Computed values

r²SCAN, initial state alone run on tetragonal Tl9Te7 (space group #87), element: Te finished: site-averaged Te 3d5/2 BE (initial-state approximation) = 572.08 eV, largest initial-state Te 3d5/2 core-level shift between any two sites = 1.56 eV